Simulation summary

With PET-OMAD-S (machine-learned potential), we obtain for Na2Zn2S3 (P2_1/c) an enthalpy of formation of -0.91 eV/atom.